| Formula | Space group | Case | Functional | Remark | Result |
|---|---|---|---|---|---|
| ScAl7N8 | Cm | Na on Sc's site, an ordered alloy | HSE06 hybrid DFT | a charge may not be stable; the host's gap may be too narrow | transition level ε(+1/0) measured from the VBM 1.13 eV; transition level ε(+1/0) measured down from the CBM 4.22 eV |
| Ru(0001) fully covered with fcc-site H | - | N atom (bonded to 3 C and Al) of intact adsorbed AlH3(NMe3), at a coverage of 0.99/nm² | PBEsol ΔSCF on r2SCAN+rVV10 geometries | its lab check passed, but had no case like this; the hole is probably overscreened in this small cell | N 1s core-level binding energy relative to E_F (calibrated against one experimental peak) 401.26 eV |
| a 2-atom Bi cluster on bare rutile TiO2(110) | - | lowest form found, unreacted with the surface | rev-vdW-DF2 | the same calculation in r2SCAN+rVV10 missed its lab check; depends on the slab's thickness | energy gain per atom on clustering of isolated adatoms (positive if clustering is favourable) 0.83 eV; single-atom removal energy, referenced to an isolated adatom on the surface 1.66 eV; mean adsorption energy per atom relative to free atoms (positive = exothermic) 1.94 eV |
| cubic Y2O3 | Ia-3 | palladium interstitial migration, path: the lowest for long-range travel, charge +2 | DFT (PBEsol) | a change of spin could lower the barrier; the supercell may bias an open shell's anisotropy; not checked against measurements | strain derivative of the migration barrier for biaxial strain in the (001) plane (tensile positive), minimum over orientations -73 meV/%; biaxial strain sensitivity of the activation energy for migration, (001) plane, tension positive, signed maximum over orientations 21 meV/%; lowest (signed) strain coefficient of the migration energy among orientations, under uniaxial tension along [110] -77 meV/%; upper limit over orientations of the slope of hopping barrier versus tensile strain, uniaxial loading along [110] 55 meV/% |